DFT results

the amorphous phase of In-Ga-Zn-O with 2:1:3 cation stoichiometry (no defects) was studied in r2SCAN with semicore states (remark: such values missed their lab check; a learned potential made the glass), where its mean size of the quadrupole coupling C_Q of ⁶⁷Zn, highest of 7 quenched samples equals 24.1 MHz, its 1σ scatter of the mean absolute C_Q = e²qQ/h of ⁶⁷Zn over 7 quenched samples equals 1.6 MHz, its mean size of the quadrupole coupling C_Q of ⁷¹Ga, mean over 7 quenched samples equals 16.3 MHz, its average magnitude of the ⁷¹Ga quadrupole coupling constant C_Q, minimum of 7 quenched samples equals 14.5 MHz, its average magnitude of the ⁷¹Ga quadrupole coupling constant C_Q, maximum of 7 quenched samples equals 18.2 MHz and its 1σ scatter of the mean quadrupole coupling constant magnitude C_Q of ⁷¹Ga over 7 quenched samples equals 1.3 MHz.
amorphous In-Zn oxide (In:Zn = 1:2) (defect-free) was studied in r2SCAN with semicore states (remark: such values missed their lab check; a learned potential made the glass), where its mean size of the quadrupole coupling C_Q of ⁶⁷Zn, highest of 7 quenched samples equals 22.9 MHz and its 1σ scatter of the mean absolute C_Q = e²qQ/h of ⁶⁷Zn over 7 quenched samples equals 1.1 MHz.